Calculated properties

r2SCAN+rVV10 gives cation–anion codoped Pca2₁ HfO2 (Sc on 6.25% of cation sites, F on 3.12% of anion sites) (zero stress, single Hf30Sc2O62F2 SQS, homogeneous polarization switching via Pbcm, O ions crossing the cation planes) a cell volume per cation at the saddle point of 32.38 Å³ and a calculated E_gap (at the transition state) of 4.8 eV.

dielectric-dependent range-separated hybrid r2SCAN gives freestanding 1T-HfS2 monolayer with one S adatom (remark: one charge is never the lowest in HSE06 (negative U); such values missed their lab check) an acceptor ionization energy (0/-) of 3.06 eV, a transition level ε(0/-) measured down from the CBM of 0.00 eV, an absolute (0/-1) transition level (vacuum level = 0) of -4.44 eV, a transition level ε(-/2-) measured from the VBM of 1.99 eV, a transition level ε(-/2-) measured down from the CBM of 1.07 eV and an absolute (-1/-2) transition level (vacuum level = 0) of -5.51 eV.

CCSD(T)//ωB97X-D3(BJ) gives the gas-phase dissociative electron attachment e⁻ + ZnMe2(PH3) → ZnMe(PH3)⁻ (as loosely held pieces) + CH3 (remark: not checked against measurements) a thermochemical threshold Eth(0 K) of 2.29 eV.

r2SCAN predicts that mode I cleavage on (010) in HfSi2 (No. 63) (C49 structure, axes c < a < b, cut between atomic planes 1.55 Å apart, with Si outermost on both sides) has an unrelaxed separation energy at an opening displacement of 1.4 Å of 3.021 J/m^2, an unrelaxed separation energy at an opening displacement of 1.9 Å of 3.457 J/m^2, an unrelaxed separation energy at an opening displacement of 2.6 Å of 3.678 J/m^2, an unrelaxed separation energy at an opening displacement of 3.6 Å of 3.776 J/m^2 and a rigid separation energy in the large-separation limit of 3.818 J/m^2.

r2SCAN-D4//ωB97X-D3(BJ) gives the gas-phase dissociative ionization e⁻ + Ge(allyl)Cl3 → Ge(allyl)Cl2⁺ + Cl + 2 e⁻ (remark: not checked against measurements) a thermochemical threshold Eth(0 K) of 11.45 eV.

r2SCAN predicts that an In atom (bonded to 5 O; to 6 O without the defect; 2.71 Å from the defect) at an O vacancy (charge 0; the missing O was bonded to 3 In and 1 Ga; nearest metals In at 1.7 Å, In at 2.0 Å, Ga at 2.2 Å, In at 2.7 Å and Ga at 3.3 Å) in amorphous In-Ga oxide (In:Ga = 2:1) (remark: not checked against measurements; a learned potential made the glass; includes a lasting rearrangement of the glass; with the core hole its sign may differ) has an In 1s XPS binding energy shift (initial-state approximation) referenced to the mean of all In sites in the defect-free film of 0.29 eV and a defect-induced initial-state shift in the In 1s binding energy of the same atom of 0.27 eV.

transition-state theory on optB88-vdW//r2SCAN+rVV10 gives HfCl4 adsorbed on a full inhibitor layer of butanethiol (bound by BuSH → C4H9S* + ½ H2; 5.7 per nm²) on bare Ru(0001) surface (surface cell area 1.57 nm², p = 10 Pa) (remark: not checked against measurements; with estimated vibrations) a common logarithm of the fraction of sites occupied by the intact molecule at equilibrium at 250 °C, disregarding reactions of -8.9.

r2SCAN predicts that an unsupported (0001) film with a thickness of 0.48 nm, made of MoP (No. 187) (atomic layers: 3, termination: Mo on both faces) has an electronic density of states at the Fermi energy, N(EF) of 0.824 states/(eV atom).

r2SCAN + Landauer transport predicts that the non-symmetric 52° GB on (-8 -3 1)_1/(4 1 1)_2 in the θ phase of CuAl2 (remark: this method missed its lab check on pure metals' clean boundaries) has an areal resistance of 1.07 fΩ m², an average electron reflection coefficient, incident from the (-8 -3 1) grain of 49.7 %, an average electron reflection coefficient, incident from the (4 1 1) grain of 50.2 % and a Landauer G/A of 0.4673 ×10¹⁵ S/m².

r2SCAN gives the Σ59 (553)[1-10] symmetric tilt grain boundary in fluorite CoSi2 (remark: not checked against measurements; a lower structure may exist) a grain boundary energy of 1.242 J/m^2 and an interface excess volume per area of 0.11 Å.

ωB97M(2)//PBE0-D3(BJ) predicts that the gas-phase reaction Al(CH3CH(CH2)CH3)2Br → Al(CH3CH(CH2)CH3)Br + CH3CH(CH2)CH3 (remark: not checked against measurements) has a molar reaction enthalpy at 298 K of 333.2 kJ/mol.

HSE06 on r2SCAN geometries predicts that a Ga atom (bonded to 4 O; 2.62 Å from the defect) at an O vacancy (charge +2; the missing O was bonded to 1 In, 1 Ga and 2 Zn; nearest metals Zn at 2.0 Å, Zn at 2.3 Å, In at 2.6 Å, Ga at 2.6 Å and In at 3.3 Å) in amorphous In-Ga-Zn oxide (In:Ga:Zn = 3:1:2) (remark: such values missed their lab check; a learned potential made the glass) has a ⁷¹Ga quadrupolar coupling constant C_Q of 12.8 MHz.